DFT results

crystal & system & functional & remark & strongest-binding-site segregation energy, relative to the most stable site in bulk Cu (negative if bound) [eV] \\
\hline
W at the Σ11 (113)[1$\bar{1}$0] STGB of Cu (fcc) & 1.18 solute atoms per nm² & DFT (r2SCAN) & this method missed its lab check & -0.19 \\